Computed values

Formula, Method, Remark, Γ_hop per path in the easiest direction at 25 °C [s⁻¹], Γ_hop per path in the easiest direction at 100 °C [s⁻¹], Γ_hop per path in the easiest direction at 250 °C [s⁻¹], Γ_hop per path in the easiest direction at 400 °C [s⁻¹]
single Ru adatom on the Ru_0.75Ge_0.25 surface alloy on Ru(0001) (alloyed in the top layer only), transition-state theory on r²SCAN+rVV10 with PBEsol's prefactor, not checked against measurements; the slab's magnetism may be an artefact; the added element's arrangement is assumed, 83000, 2.9e+06, 1.7e+08, 1.6e+09
a single Mo adatom on two layers of pseudomorphic Co on Cu(100), transition-state theory on RPBE with PBEsol's prefactor, not checked against measurements; functionals disagree on its spin; the added element's arrangement is assumed, 310, 28000, 4.7e+06, 8.2e+07
single W adatom on a 1-ML pseudomorphic Pd overlayer on Mo(110), transition-state theory on r²SCAN+rVV10, "not checked against measurements; the adatom is metastable, as it's lower once it enters or rearranges the surface; the added element's arrangement is assumed", 0.0018, 2.4, 8600, 810000